First-principles data

PtPdAl2 (Fm-3m) | AM05 | min. optical phonon freq. at Γ (imag. as negative) 107.8 cm-1
KSrIrH6 (F-43m, cubic) | r2SCAN meta-GGA | min. optical phonon freq. at Γ (imag. as negative) 112.8 cm-1 | relative permittivity ε_r (electronic contribution, averaged over directions) 3.320 | orientationally averaged refractive index in the long-wavelength limit 1.822 | refractive index difference n_e − n_o 0.000
TaAl2 (P6/mmm, hexagonal) | r2SCAN meta-GGA | min. optical phonon freq. at Γ (imag. as negative) 118.8 cm-1
La5In (P4/mmm, tetragonal) | r2SCAN meta-GGA | min. optical phonon freq. at Γ (imag. as negative) 35.55 cm-1